Calculated properties

Crystal  Space group  Case  Theory  Remark  ⁶⁹Ga quadrupole coupling constant [MHz]  Voronoi atomic spin population ρ [electrons]
wurtzite GaN  P63mc  Co on Ga's site, charge 0, spin 2, about Cs symmetry, nucleus: Ga with 4 N at 1.94 to 1.96 Å, 3.18 Å from the atom with the most spin  PBEsol on HSE06 geometries  not a gapped ground state in this method  2.51  0.011